Calculations on the neutral V_Al defect in Ca₃AlAs₃ [Pnma, No. 62] (Al-rich chemical potentials) with r2SCAN yield a defect formation energy of 3.37 eV.

Calculations on a neutral Se vacancy in Rb4HfSe4 [P42/nmc] (Se-rich) with r²SCAN+rVV10 yield a defect formation energy of 4.63 eV.

Calculations on the neutral V_Zn defect in ZnIn₂SnAs₄ [I4̄2m, No. 121] (Zn-rich chemical potentials) with r²SCAN+rVV10 yield a defect formation energy of 2.36 eV.

Calculations on the neutral V_Ba defect in Ba₂Ag₁₂In₇ [P6̄, No. 174] (Ba-rich chemical potentials) with r2SCAN yield a defect formation energy of 2.73 eV.

Calculations on the neutral V_Sn defect in SmPtSn [Pnma, No. 62] (Sn-rich chemical potentials) with r2SCAN yield a defect formation energy of 2.65 eV.

Calculations on the neutral V_O defect in MnZr(BO₃)₂ [R3̄, No. 148] (O-rich chemical potentials) with r²SCAN+U yield a defect formation energy of 6.83 eV.

With r²SCAN+rVV10, we obtain for the neutral V_Ag defect in AgZnInSe₃ [C222₁, No. 20] (Ag-rich chemical potentials) a defect formation energy of 0.68 eV.

Calculations on a neutral Ni vacancy in BiNiVO5 [P-1] (Ni-rich) with r²SCAN+U yield a defect formation energy of 5.06 eV.

With r²SCAN+U, we obtain for the neutral V_O defect in monoclinic lanthanum nickel manganite (O-rich chemical potentials) a defect formation energy of 4.18 eV.

Calculations on the neutral V_Ag defect in Ag₂HgGeTe₄ [I4̄, No. 82] (Ag-rich chemical potentials) with r²SCAN+rVV10 yield a defect formation energy of 0.14 eV.

With r2SCAN, we obtain for the neutral V_Ca defect in okayamalite (Ca₂SiB₂O₇) (Ca-rich chemical potentials) a defect formation energy of 10.66 eV.

With r²SCAN+rVV10, we obtain for the neutral V_Sb defect in YSb₃S₆ [P2₁/m, No. 11] (Sb-rich chemical potentials) a defect formation energy of 0.87 eV.

Calculations on the neutral V_Si defect in lithium magnesium orthosilicate [Pc, No. 7] (Si-rich chemical potentials) with r2SCAN yield a defect formation energy of 14.00 eV.

With r²SCAN+rVV10, we obtain for a neutral Se vacancy in Na2SnSe3 [Cc] (Se-rich) a defect formation energy of 1.08 eV.

With r2SCAN, we obtain for the neutral v_O defect in calcium pyrovanadate [P1̄, No. 2] (O-rich chemical potentials) a defect formation energy of 4.03 eV.

With r2SCAN, we obtain for the neutral V_In defect in SrPdIn₄ [Cmcm, No. 63] (In-rich chemical potentials) a defect formation energy of 1.06 eV.